[DFT-HSE06] KBaCeSbO6 (F-43m): calculated bandgap energy = 3.78 eV
[r2SCAN+rVV10] ScSiTe₃ (R3̄): Raman efficiency of the most intense line above 50 cm⁻¹ = 6323.0 10⁻⁹ per cm and steradian, Raman efficiency summed over all non-longitudinal modes above 50 cm⁻¹ = 17226.5 10⁻⁹ per cm and steradian, fraction of the total integrated Raman intensity in the strongest peak = 37 %, maximum zone-center phonon frequency without the nonanalytic correction = 514 cm⁻¹
[r2SCAN+rVV10] platinum hafnium sulfide Pt₂HfS₆ (P3̄1m): V/N = 21.0 A^3/atom
[DFT-r2SCAN] vanadium chromium manganese silicide V₂CrMnSi (R3m), (112̄0)-oriented surface: workfunction = 4.52 eV
[DFT-HSE06] PO2Cl (Pna21): calculated bandgap energy = 7.12 eV
[Meep, on r2SCAN+U with the gap of HSE06] T′-La2CuO4 (I4/mmm): wire-grid polarisation extinction ratio for 365 nm light = 7.5 dB, WGP transmittance at 365 nm = 80 %
[r2SCAN+U] AgPb₂Zn₂V₃O₁₂ (I4₁/acd): calculated smallest direct gap = 2.65 eV
[DFT-r2SCAN] Mn-Fe compound Mn₃Fe₂ (P4₁32): V/N = 13.1 A^3/atom
[r2SCAN+rVV10] Ga₈Te₇Se₅ (P1): calculated bandgap energy = 1.57 eV
[Boltzmann transport in two models of scattering (r2SCAN's bands fitted to HSE06's, with spin-orbit coupling)] La2BiO2 (Cmce), temperature: 300, bands: hse06, doping: 20: two-signed Seebeck coefficient S (T = 300 K) = -268 μV/K
[DFT-HSE06] rubidium tin phosphide Rb₅SnP₃ (P2₁/c): calculated smallest direct gap = 1.58 eV
[DFT-HSE06] SrHfGeO₅ (C2/c): calculated bandgap energy = 5.47 eV
[G0W0 with spin-orbit coupling] magnesium niobium oxide MgNb₂O₄ (Pnnm): calculated bandgap energy = 2.22 eV
[r2SCAN+D4] Li2LuCu2Te4 (R-3m): ΔEf = -0.84 eV per atom
[DFT-HSE06] yttrium molybdenum boride YMoB₄ (Pbam): magnetization M = 0.00 μB/atom
[DFT-PBEsol] tantalum oxide Ta₄O (P2/c), (121̄)-oriented surface: surface energy = 1.63 J/m2
[vdW-DF3-opt2] magnesium beryllium carbide MgBeC (R3m): magnetization M = 0.00 μB/atom
[DFT-r2SCAN] Hf-Ir-Al compound Hf₃Ir₄Al (P4/mmm): fully quasi-harmonic mean linear thermal expansivity at T = 300 K computed with r2SCAN = 7.8 10⁻⁶/K, percentage of the positive CTE contribution offset by negative-Grüneisen modes at 300 K (r2SCAN) = 0.00 %
[r2SCAN+rVV10] Cs₄Hf₂OF₁₂ (P1): incompressibility = 27 GPa
[r2SCAN with independent particles and r2SCANh's gap, at long wavelengths] BaSrZr₂SeS₅ (P2₁/m), gap: own, wavelength: 1550, thickness: 500: zero-frequency IPA refractive index n(0) = 2.62, IPA birefringence Δn(0) in the static limit = 0.185
[DFT-r2SCAN] CrB-type YGe: magnetization M = 0.00 μB/atom
[DFT-r2SCAN] HfIrSn (P-62m), (30-32) surface: workfunction = 4.25 eV
[DFT-r2SCAN] bismuth copper telluride BiCuTe₂ (P3m1): incompressibility = 52 GPa
[DFT-HSE06] Mg(NO3)2 (Pa-3): magnetization M = 0.00 μB/atom
[DFT-r2SCAN] MgSiN₂ (magnesium silicon nitride) (Pmc2₁): V/N = 10.6 A^3/atom
[DFT-r2SCAN] calcium platinum oxide CaPt₃O₆ (Cmmm), (021)-oriented surface: ionization potential (IP) = 5.21 eV
[DD-r2SCANH with spin-orbit coupling] ScSbO₄ (P2₁/c): minimum direct energy gap less the fundamental gap with the dielectric-dependent hybrid DD-r²SCANH = 0.00 eV
[HSE06 with spin-orbit coupling where it matters, at 300 K] Ca₂OBr₂ (Ibam), carriers: electrons: density of states effective mass for electrons mde with the HSE06 hybrid functional = 0.35 m0
[r2SCAN with the gap of HSE06, with independent particles] Ba₃GaS₄Cl (Pnma): thin-film extinction coefficient (k) at λ = 193 nm = 1.31, index of refraction of the film at 193 nm = 2.59
[Boltzmann equation in r2SCAN] ZnSnN₂ (zinc tin nitride) (P4̄m2), temperature: 300: avg. lattice thermal conductivity (LTC) at 300 K with the r2SCAN meta-GGA = 61.1 W m-1 K-1, lattice thermal conductivity along the least conductive direction at 300 K (BTE, r2SCAN) = 51.32 W m-1 K-1, ratio of κL in the most conductive direction to that in the least conductive at 300 K (Boltzmann transport, r²SCAN) = 1.28, r2SCAN BTE mode-averaged phonon linewidth normalized by frequency at 300 K = 0.37 %, coherence fraction κC/(κP + κC) at 300 K from r2SCAN BTE calculations = 0.15 %
[DFT-r2SCAN] Mo₂CrB₆P₁₂ (P6̄2m), (0001)-oriented surface, without spin polarization: surface energy = 1.96 J/m2
[r2SCAN, of the electrons alone, at long wavelengths] TiSi₂O₆ (C2): refractive index anisotropy (Δn) = 0.103, optical refractive index = 1.664